Task: estimate the PBE+D3(BJ) result for a sheet of MoS2 (two layers, parallel, S over S).
Answer: bilayer binding energy 0.332 J/m^2